{"compound": "CaPtCuGa2", "space_group": "I-4m2", "method": "r²SCAN", "mean Bader basin volume (Ca) [Å³]": 13.9, "mean Bader basin volume (Pt) [Å³]": 25.2, "mean Bader basin volume (Cu) [Å³]": 15.9, "mean Bader basin volume (Ga) [Å³]": 18.0}
{"compound": "monoclinic Pd2 Sr5 Zn5", "space_group": "C2/m, monoclinic", "method": "r²SCAN", "mean Bader basin volume (Sr) [Å³]": 21.9, "mean Bader basin volume (Pd) [Å³]": 30.1, "mean Bader basin volume (Zn) [Å³]": 32.0}
{"compound": "orthorhombic B3 Sc1 W1", "space_group": "Cmcm, orthorhombic", "method": "r²SCAN", "mean Bader basin volume (Sc) [Å³]": 8.7, "mean Bader basin volume (W) [Å³]": 13.7, "mean Bader basin volume (B) [Å³]": 9.1}
{"compound": "tetragonal Ca2 Ga1 Ni4 Si3", "space_group": "P-4m2, tetragonal", "method": "r²SCAN", "mean Bader basin volume (Ca) [Å³]": 12.5, "mean Bader basin volume (Ni) [Å³]": 15.6, "mean Bader basin volume (Ga) [Å³]": 15.2, "mean Bader basin volume (Si) [Å³]": 16.7}
{"compound": "C7H14F3O3STe2", "space_group": "P-1", "method": "r²SCAN+rVV10", "mean Bader basin volume (C) [Å³]": 8.6, "mean Bader basin volume (H) [Å³]": 6.5, "mean Bader basin volume (O) [Å³]": 17.6, "mean Bader basin volume (Te) [Å³]": 32.9, "mean Bader basin volume (S) [Å³]": 4.8, "mean Bader basin volume (F) [Å³]": 15.2}
{"compound": "monoclinic Ge1 Rh4 V3", "space_group": "P2_1, monoclinic", "method": "r²SCAN", "mean Bader basin volume (V) [Å³]": 9.6, "mean Bader basin volume (Rh) [Å³]": 16.8, "mean Bader basin volume (Ge) [Å³]": 13.4}
{"compound": "rhombohedral Ag1 Bi1 I6 Li2", "space_group": "R3, rhombohedral", "method": "r²SCAN+rVV10", "mean Bader basin volume (Li) [Å³]": 4.2, "mean Bader basin volume (Ag) [Å³]": 21.2, "mean Bader basin volume (Bi) [Å³]": 24.6, "mean Bader basin volume (I) [Å³]": 46.8}
{"compound": "TaCo2B3", "space_group": "Pnma", "method": "r²SCAN", "mean Bader basin volume (Ta) [Å³]": 11.1, "mean Bader basin volume (Co) [Å³]": 9.5, "mean Bader basin volume (B) [Å³]": 7.7}
{"compound": "tetragonal Ir5 Mo1 Nb4", "space_group": "P4/mmm, tetragonal", "method": "r²SCAN", "mean Bader basin volume (Nb) [Å³]": 12.7, "mean Bader basin volume (Mo) [Å³]": 12.7, "mean Bader basin volume (Ir) [Å³]": 18.5}
{"compound": "monoclinic C16H10F2N2", "space_group": "P2_1/c, monoclinic", "method": "r²SCAN+rVV10", "mean Bader basin volume (C) [Å³]": 9.9, "mean Bader basin volume (H) [Å³]": 6.2, "mean Bader basin volume (N) [Å³]": 15.1, "mean Bader basin volume (F) [Å³]": 15.1}
{"compound": "cubic Ba2 O6 Sc1 Te1", "space_group": "Fm-3m, cubic", "method": "r²SCAN", "mean Bader basin volume (Ba) [Å³]": 22.1, "mean Bader basin volume (Sc) [Å³]": 8.3, "mean Bader basin volume (Te) [Å³]": 10.8, "mean Bader basin volume (O) [Å³]": 13.5}
{"compound": "tetragonal As1 B2 Fe5", "space_group": "I4/mcm, tetragonal", "method": "r²SCAN", "mean Bader basin volume (Fe) [Å³]": 10.1, "mean Bader basin volume (B) [Å³]": 8.1, "mean Bader basin volume (As) [Å³]": 16.1}
{"compound": "cubic Ag1 Mg7", "space_group": "Fm-3m, cubic", "method": "r²SCAN", "mean Bader basin volume (Mg) [Å³]": 18.3, "mean Bader basin volume (Ag) [Å³]": 42.1}
{"compound": "hexagonal Cs1 I3 Mg1", "space_group": "P6_3/mmc, hexagonal", "method": "r²SCAN+rVV10", "mean Bader basin volume (Cs) [Å³]": 41.4, "mean Bader basin volume (Mg) [Å³]": 6.4, "mean Bader basin volume (I) [Å³]": 50.8}
{"compound": "orthorhombic Al2 Ga2 Mg3", "space_group": "Immm, orthorhombic", "method": "r²SCAN", "mean Bader basin volume (Mg) [Å³]": 7.1, "mean Bader basin volume (Ga) [Å³]": 32.5, "mean Bader basin volume (Al) [Å³]": 22.0}
{"compound": "trigonal Ga1 O6 Sr1 Te1", "space_group": "P-31c, trigonal", "method": "r²SCAN", "mean Bader basin volume (Sr) [Å³]": 17.6, "mean Bader basin volume (Ga) [Å³]": 7.0, "mean Bader basin volume (Te) [Å³]": 8.4, "mean Bader basin volume (O) [Å³]": 15.3}